{"formula": "monoclinic O2Zr", "sg": "P21/c", "case": "S-on-O substitution (SO), charge -1, spin 1/2, on the O site with 3 Zr at a mean 2.09 Å, about C1 symmetry, nucleus: Zr with 6 O at 2.15 to 2.29 Å and 1 S at 2.42 Å, with the most spin", "xc": "hybrid DFT (HSE06)", "remark": "hardly checked against measurements for such a metal; much of the isotropic part may be the PAW potential's error; the isotropic part is numerically unsure by about 3 MHz; the orbital term is left out, and may be large; the isotropic part lacks core polarization", "isotropic component of the ⁹¹Zr hyperfine tensor [MHz]": 58.0}